First-principles data

RPBE on rescaled r2SCAN geometries gives a free-standing (100) nanofilm (thickness 1.94 nm) of IrSi (space group Pnma) (atomic layers: 21, termination: Si on Ir (both surfaces), as-cut outer layer spacing: 1.00 Å) a g(EF), electronic density of states per atom at the Fermi level of 0.433 states/(eV atom).

LAK on r2SCAN geometries gives an In atom (bonded to 5 O; 3.07 Å from the defect) at interstitial H (charge +1; as a hydroxyl; nearest metals Zn at 2.5 Å, Zn at 2.6 Å, Zn at 2.6 Å, In at 2.6 Å and In at 2.8 Å) in amorphous In-Zn mixed oxide with a molar In-to-Zn ratio of 1:1 (remark: such values missed their lab check, which had only other elements; a learned potential made the glass) a ¹¹⁵In nuclear quadrupole coupling constant (C_Q) of 214 MHz.

r2SCAN + T-matrix and Boltzmann transport predicts that interstitial Mo in zinc-blende BP (space group F-43m) (neutral) (remark: this method missed its lab check; may not be converged in the phonon mesh; rough, as an atom is too loosely held to be harmonic) has a κ_lat(300 K) at a defect concentration of 1×10¹⁷ cm⁻³ of 464 W/m·K, a lattice thermal conductivity at 300 K for a defect concentration of 1 × 10¹⁸ cm⁻³ of 411 W/m·K, a kL (300 K, defect conc. 1e19 cm⁻³) of 240 W/m·K and a kph (300 K, defect conc. 1e20 cm⁻³) of 72.0 W/m·K.

HSE06 predicts that a Tc-for-Ga substitution in beta-Ga2O3 (charge +3, spin 1/2, on the Ga site with 4 O at a mean 1.84 Å, about Cs symmetry, nucleus: Ga with 6 O at 1.87 to 2.18 Å, 3.35 Å from the atom with the most spin) (remark: the isotropic part lacks core polarization) has a gallium-69 contact hyperfine constant of 9.15 MHz and a Ga-69 dipolar hyperfine constant A_dip (A∥ = A_iso + 2A_dip) of 1.28 MHz.

r2SCAN gives a Zn atom (with a share of the trapped electrons; neighbours O at 1.91, 1.94 and 2.07 Å; nearest metal In at 2.66 Å; 1.99 Å from the defect) at an O vacancy with one H 3.5 Å away (charge -1; as H on metal; the missing O was bonded to 1 In and 3 Zn; the metals nearest to the vacant site are In at 1.6 Å, In at 1.8 Å, Zn at 2.0 Å, Zn at 3.6 Å and In at 3.9 Å) in amorphous InGaZnO4 (cooled at 270 K/ps) (remark: such values missed their lab check; a learned potential made the glass; metals trap two of the electrons, and in HSE06 such forms are almost never as stable as charge +1; includes a lasting rearrangement of the glass; the sign means little, as η is near 1) a C_Q(⁶⁷Zn) of 15.9 MHz and a η (EFG) of 1.

harmonic transition-state theory on RPBE//rev-vdW-DF2 gives the reaction CH3CH2I* → C2H5* + I* on Rh(111) precovered with 1.9 acac per nm² (1.57 nm² cell, acac: acetylacetonate) a log10 kb (s⁻¹ per site, unit coverages) at 300 °C of -1.8.

rev-vdW-DF2//r2SCAN+rVV10 predicts that the reaction O(surface) + 1/2 S2(g) → S(surface) + 1/2 O2(g) on initially bare α-quartz SiO2(0001), closed by siloxane bridges, after replacing 1.4 O per nm² by S (simulation cell with a 1.44 nm² cross-section parallel to the surface) (remark: not checked against measurements) has an average reaction energy from zero to this coverage of 3.21 eV.

r2SCAN gives interstitial P in zinc-blende InP (space group F-43m) (net spin 0 μB at charge +1 and 1 μB at charge 0) (remark: a lower electronic state was found; one vibration describes it poorly; such values missed their lab check) a Huang–Rhys S of the final charge state +1 after a vertical transition at the geometry of charge state 0 of 53, an effective phonon energy ħΩ in charge state +1, along the +1/0 configuration coordinate of 14 meV and an effective phonon energy ħΩ in charge state 0, along the +1/0 configuration coordinate of 12 meV.

ωB97M-V/SMD//B3LYP-D4 with no outer waters gives the aqueous equilibrium [Cu(C6H4N3)(H2O)] + C6H4N3⁻ ⇌ [Cu(C6H4N3)2]⁻ + H2O (ligand, in any protonation state: benzotriazole) (remark: this method missed its lab check; the method's mean absolute error on like measurements is 9.3 log units) a decadic logarithm of the complexation constant at 25 °C of 9.1 and a standard Gibbs free energy change for the reaction at 25 °C of -51.8 kJ mol⁻¹.

HSE06 gives the vacancy–As complex (v(N)–As(N)) in wurtzite GaN (space group P63mc) (total spin moment of 1 μB in the +2 charge state and 0 μB in the +1 charge state) (remark: one charge is never the lowest (negative U); such values missed their lab check) a FWHM at 0 K of the luminescence from electron capture by a centre of charge +2 of 0.40 eV.

HISS gives an Ag-for-In substitution in bixbyite In2O3 (6-fold O-coordinated In site, mean distance 2.19 Å, total magnetic moment 1 μB for q = +1 and 0 μB for q = 0, metastable configuration for q = +1) (remark: such values missed their lab check) a classical (Franck-Condon) emission energy for radiative electron capture at charge +1 of 1.47 eV and a vertical photoionization energy for electron emission from charge state 0 of 3.43 eV.

HSE06-D3//r2SCAN+rVV10 gives trifluoroacetylacetone (enol) adsorbed on bare monoclinic HfO2(-111) (coverage 0.76 per nm², reacted: split into C5H4O2F3 (on Hf) and H (on O), 1 O-H bond opened) (remark: not checked against measurements; other products may be lower) an E_ads for reactive adsorption from the gas phase (negative if exothermic) of -2.97 eV.